{"formula": "a Si vacancy near the interface of HfO2/SiO2 on Si(110)", "case": "2.7 Å into the Si from interface 4, the lower (110) face of Si against SiO2, at a site bonded to 4 Si", "xc": "hybrid DFT (HSE06)", "remark": "one site in one model; a nearby site is lower; a lower state of another sort isn't counted; this method missed its lab check", "Fermi energy relative to the Si VBM at which charge states 0 and -1 are equally stable [eV]": 0.67, "EC − Et (0/-1, Si) [eV]": 0.46, "0/-1 CTL referenced to the VBM of amorphous HfO2 [eV]": 3.25, "thermodynamic transition level (0/-1), energy below the conduction band minimum of amorphous HfO2 [eV]": 2.31, "0/-1 CTL referenced to the VBM of amorphous SiO2 [eV]": 4.25, "thermodynamic transition level (0/-1), energy below the conduction band minimum of amorphous SiO2 [eV]": 3.22}
{"formula": "reaction Mo(CH2CHCH2)Cp(CO)2* + O* → Mo(CH2CCH2)Cp(CO)2* + OH* on Mo(111)", "xc": "harmonic transition-state theory on RPBE//rev-vdW-DF2", "log10 of the forward rate constant in site⁻¹ s⁻¹ at 200 °C and unit coverages": 0.5, "log10 of the forward rate constant in site⁻¹ s⁻¹ at 300 °C and unit coverages": 3.0, "log10 of the forward rate constant in site⁻¹ s⁻¹ at 400 °C and unit coverages": 4.7, "base-10 logarithm of the per-site reverse rate constant in s⁻¹ at 300 °C and unit coverages": 1.1}
{"formula": "low-cristobalite SiO2(101) carrying 4.9 single (Q³) SiOH groups per 100 Å²", "case": "reaction Al-O-H* + SiH(NMe2)3 → Al-O-SiH(NMe2)2* + HNMe2 (next cycle's ligand exchange; following O-H* + AlMe3 → O-AlMe2* + CH4 and then O-AlMe2* + H2O → O-AlMe(OH)* + CH4 and then O-AlMe(OH)* + H2O → O-Al(OH)2* + CH4; the grafted Al is bonded to one O and one OH of the surface), 1.63 nm² supercell", "xc": "HSE06-D3(BJ)//r2SCAN+rVV10", "remark": "the saddle covers only part of the step; the starting surface has a lower form", "theoretical energy gap of the thin slab including surface states at the reaction's saddle point [eV]": 4.30}
{"formula": "ZnEt2 adsorbed on bare zinc-blende ZnS(110)", "case": "intact molecule, surface coverage 0.82 nm^-2", "xc": "r2SCAN+rVV10", "net atoms-in-molecules (Bader) charge on the adsorbate [e]": 0.08, "change in vacuum level on adsorption [eV]": -0.55}
{"formula": "amorphous GaF3 model", "case": "ligand transfer F* + SiHCl(CH3)2 → Cl* + SiHF(CH3)2, which hands Cl to a top Ga atom (originally bonded to 5 F), 1.39 nm² surface cell", "xc": "rev-vdW-DF2//r2SCAN+rVV10", "remark": "r2SCAN+rVV10 missed its lab check on barriers; one site of one small amorphous model", "forward activation barrier starting from the adsorbed reactant [eV]": 0.25, "transition-state energy relative to the separated reactants [eV]": -0.28, "reverse reaction barrier with the products still adsorbed [eV]": 0.89}
{"formula": "amorphous oxide of In and Ga in the atomic ratio 3:1", "case": "O atom (neighbours In at 2.08 Å (which has 5 O), In at 2.12 Å (5 O), In at 2.12 Å (5 O); 2.68 Å from the defect) at an O vacancy (charge +2; the missing O was bonded to 3 In; nearest metals In at 2.4 Å, In at 2.6 Å, In at 2.8 Å, In at 2.8 Å and Ga at 2.9 Å)", "xc": "DFT (r2SCAN)", "remark": "such values missed their lab check; a learned potential made the glass", "¹⁷O C_Q [MHz]": 6.10, "quadrupole asymmetry parameter η": 0.09}
{"formula": "metathesis reaction Ti(CH3)3Br + Al(CH3)3 → Ti(CH3)4 + Al(CH3)2Br in the gas phase", "xc": "collision-limit rate theory on ωB97M-V//ωB97X-D3(BJ)", "remark": "not checked against measurements; no saddle was found, and the real rate may be far lower", "log10 of an upper bound on the fraction of collisions that lead to reaction at 100 °C in the high-pressure limit": -4.2, "log10 of an upper bound on the fraction of collisions that lead to reaction at 200 °C in the high-pressure limit": -3.3, "log10 of an upper bound on the fraction of collisions that lead to reaction at 300 °C in the high-pressure limit": -2.7, "log10 of an upper bound on the fraction of collisions that lead to reaction at 400 °C in the high-pressure limit": -2.3}
{"formula": "BiSbTe3", "sg": "P2/m", "case": "substitutional Ca on the Bi site (CaBi), ordered structure, atoms exchanged with the bulk elements", "xc": "hybrid DFT (HSE06)", "remark": "an unsure finite-size correction; not checked against measurements", "formation energy for EF in the middle of the band gap [eV]": -2.90, "stable charge state q at midgap EF [e]": -1, "formation energy in the -1 charge state with the Fermi level at the valence band maximum [eV]": -2.58}
{"formula": "Si(100)-(2×1), with one F on each dimer atom", "case": "N atom (in C2H6N; bonded to 2 C, and to Si of the surface) of reacted ZrCp(NMe2)3 (split into C9H17FN2Zr (with F from the slab, on F) and C2H6N (on Si)), coverage 0.85 per nm²", "xc": "r2SCAN on r2SCAN+rVV10 geometries", "remark": "other products may be lower", "ground-state QTAIM charge of N [e]": -1.57, "Q_Bader of N (final state, incl. core-hole charge) [e]": -1.35, "extra electrons in the adsorbate's Bader volumes with the core hole relative to the ground state (overestimate of charge transfer)": 0.23}
{"formula": "monoclinic HfO2", "sg": "P21/c", "case": "F on O's site next to Nb on Hf's site, charge +1, spin 1/2, on the O site with 3 Hf at a mean 2.08 Å, about C1 symmetry, nucleus: O with 1 Nb at 2.08 Å and 3 Hf at 2.17 to 2.28 Å, 2.08 Å from the atom with the most spin", "xc": "hybrid DFT (HSE06)", "¹⁷O Fermi contact term [MHz]": 2.27, "¹⁷O dipolar hyperfine coupling T (A∥ = a_iso + 2T) [MHz]": -4.12, "¹⁷O quadrupolar coupling constant CQ [MHz]": -1.64, "η": 0.69, "net spin within the atom's Voronoi cell [electrons]": 0.031, "site-projected net spin of p character (PAW sphere) [electrons]": 0.008}
{"formula": "hydroxylated (0001) surface of α-Al2O3 at a bridging OH coverage of 15.3 nm⁻²", "case": "band of the bend of OH bonded to three Al (the lower in wavenumber of 2 such; one mode per cell) at the reacting site after the step O-SiMe3* + Al2Me6 → O-Al2Me5* + SiMe4 (earlier: SiMe3(NMe2) binds at O-H and loses NMe2 as HNMe2), cell area 1.4 nm²", "xc": "DFT (PBEsol)", "remark": "not checked against measurements; the product may have lower forms; less sure, as it couples to atoms that were held; rough, from few k-points", "in-plane IR intensity per cell (x + y) [km/mol]": 310}
{"formula": "amorphous In-Ga-Zn oxide (In:Ga:Zn = 3:2:1)", "case": "O atom (neighbours Ga at 1.82 Å (which has 4 O), In at 2.09 Å (6 O), In at 2.14 Å (6 O)), defect-free, quenched sample 4, 1 eV broadening, energy scale calibrated to ZnO's measured peak", "xc": "r2SCAN with half a core hole", "remark": "such values missed their lab check; a learned potential made the glass", "leading-edge position of the O K-edge XAS at σ_abs = 0.25 Mb [eV]": 531.79, "centroid energy of the O K-edge absorption spectrum between 528 and 548 eV [eV]": 538.71, "photon energy of the 1st of 2 absorption maxima at the oxygen K edge [eV]": 534.1, "position of the 2nd of 2 oxygen K-edge absorption peaks [eV]": 539.2}
{"formula": "amorphous oxide of In and Ga in the atomic ratio 1:5", "case": "Ga atom (bonded to 4 O at 1.82 to 1.89 Å) (the 4th highest in coupling of 4 such), quenched sample no. 4, free of defects", "xc": "r2SCAN with semicore states", "remark": "such values missed their lab check; a learned potential made the glass", "gallium-71 quadrupolar coupling C_Q [MHz]": -13.3}
{"formula": "the gas-phase dissociative electron attachment e⁻ + TiF4(OH2) → TiF3(OH2)⁻ (as loosely held pieces) + F", "xc": "CCSD(T)//ωB97X-D3(BJ)", "remark": "not checked against measurements; some of this molecule's thresholds have a large triples correction; a ground state's spin is unsure", "0 K thermochemical threshold energy [eV]": 4.91}
{"formula": "amorphous oxide of In and Zn in the atomic ratio 1:3", "case": "O atom (bonded to 3 In and 1 Zn; 3.10 Å from the defect) at interstitial H (charge +1; as a hydroxyl; nearest metals Zn at 2.3 Å, Zn at 2.5 Å, In at 2.6 Å, In at 2.9 Å and Zn at 2.9 Å)", "xc": "DFT (r2SCAN)", "remark": "not checked against measurements; a learned potential made the glass; includes a lasting rearrangement of the glass; without the cell's charged background, about 0.2 eV higher per unit of positive charge; with the core hole its sign may differ", "initial-state oxygen 1s core-electron binding energy minus its mean value in the film without defects [eV]": -0.19, "O 1s BE shift (initial state only, same atom, defective minus pristine) [eV]": -0.21}
{"formula": "atomic Al adsorbed on Al/Ir-terminated IrAl(110) precovered with 7.8 Cl per nm²", "case": "surface cell area 1.02 nm²", "xc": "r2SCAN+rVV10//rev-vdW-DF2", "remark": "the same calculation in rev-vdW-DF2 missed its lab check on clean surfaces; the surface itself rearranges; the layer rearranges into a higher form than its reference, and a lower one may exist; an adsorbed state may be short-lived", "formation energy, Al(s) reference [eV]": 1.16, "weakening of adsorption relative to the clean surface (positive if weaker) [eV]": 2.07}
{"formula": "zinc-blende GaAs", "sg": "F-43m", "case": "Ga on As's site next to Te on As's site, charge 0, spin 1/2, about Cs symmetry, nucleus: Ga with 4 As at 2.46 Å, 6.18 Å from the atom with the most spin", "xc": "DD-PBE0 on HSE06 geometries", "remark": "the isotropic part lacks core polarization", "⁶⁹Ga isotropic hyperfine coupling [MHz]": 40.1, "anisotropic part (A∥ − a_iso)/2 of the ⁶⁹Ga hyperfine interaction [MHz]": 7.19}
{"formula": "NbOI2-type phase of monolayer NbOI2", "case": "at +4% strain along the halogen-bridged axis with the other axis held, in a form with no polar shift, on the polar form's lattice", "xc": "DFT (r2SCAN)", "remark": "not checked against measurements", "relative energy vs. the polar state [meV per 8-atom cell]": 41.50}
{"formula": "aluminum nitride (AlN)", "sg": "P63mc", "case": "Na on Al's site at the threading edge (a-type) dislocation, Burgers vector 1/3⟨11-20⟩, line along [0001], glide plane (1-100), core structure: 4 ring, one defect per 10.0 Å of line", "xc": "HSE06 on r2SCAN geometries", "remark": "the same calculation in r2SCAN missed its lab check in Si; the clean core has a lower form, which was corrected for", "defect–dislocation binding energy at EF = EV + 0.5 eV, positive for attraction [eV]": 2.95, "defect–dislocation binding energy at EF = EV + 3.72 eV, positive for attraction [eV]": 2.96}
{"formula": "otherwise clean (110)-oriented GaP surface", "case": "reaction In(CH3)2* → InCH3* + CH3* (decomposition of an adsorbed fragment; the group's CH3 moves to a surface Ga atom that is three or more bonds from its site, and its In atom bonds to a surface Ga atom that is three or more bonds from its site) at two bonded surface atoms (Ga-CH3 and P-In(CH3)2), 1.25 nm² surface cell", "xc": "r2SCAN+rVV10", "Bader charge of the reacting In atom at the transition state [e]": 1.10, "Bader charge of the reacting C atom at the transition state [e]": -0.44}
{"formula": "iridium monosilicide (IrSi)", "sg": "Pnma", "case": "P diffusing interstitially, equilibrium configuration P replacing Si (host Si ejected), highest transition state on the [010] path, 5 Ir and 3 Si nearest neighbours, Si sublattice displaced off ideal sites", "xc": "DFT (r2SCAN)", "remark": "rough, from a coarse k-mesh", "relaxation volume ΔV_rel [Å³]": 15.5}
{"formula": "fifth transition state in the aqueous cleavage of the Ge-N bond of GeF3-NHGe(OH)3 (a cluster model of the oxidised surface of a nitride of Ge) by HF2⁻", "case": "3 further explicit waters, etchant at 1 mol/L, associative path; at this point: 2 H transfers", "xc": "B3LYP-D4/C-PCM", "germanium–nitrogen separation along the bond to the leaving group [angstrom]": 2.023, "imaginary frequency (absolute value) [cm⁻¹]": 662}
{"formula": "amorphous Si4O5N2", "case": "reaction Si-N + H2 → Si-H + H-N of one molecule with one Si-N bond, at one 1.73 Å bond picked as typical, with the attacked Si bonded to 2 O and 2 N, and the leaving N to 3 Si at angles of 131° and 131° to the bond", "xc": "r2SCAN+rVV10", "remark": "this method missed its lab check on reaction energies; a learned potential made the glass; the attacked bond doesn't fully break", "ΔrG at 25 °C and gas partial pressures of 1 bar each [eV]": 2.08, "ΔrG at 400 °C and gas partial pressures of 1 bar each [eV]": 2.59, "ΔrG at 900 °C and gas partial pressures of 1 bar each [eV]": 3.28}
{"formula": "thermal ALD of TiSi2 on Si/Ti-terminated C54-TiSi2(131) (axes a < b < c) from Ti(N(CH3)2)2Cl2, then SiH4", "case": "doses: 10 Pa for 2 s then 100 Pa for 10 s, with 5 s purges", "xc": "a mean-field microkinetic model on optB88-vdW//rev-vdW-DF2 (worse than guessing on published processes)", "remark": "this model missed its lab check; growth from the precursor alone may be false; the model has no sink for the precursor's carbon, so any that stays limits growth; saturation is unsure, as dense layers rebuild the surface; no growth of TiSi2, with solid SiC favoured; that may be false, as this functional puts deposition too far uphill", "net growth per cycle (GPC) of Si at 100 °C [atoms/nm²]": 0.00, "net growth per cycle (GPC) of Ti at 100 °C [atoms/nm²]": 0.00, "net growth per cycle (GPC) of Si at 200 °C [atoms/nm²]": 0.00, "net growth per cycle (GPC) of Ti at 200 °C [atoms/nm²]": 0.00, "net growth per cycle (GPC) of Si at 300 °C [atoms/nm²]": 0.032, "net growth per cycle (GPC) of Ti at 300 °C [atoms/nm²]": 0.016}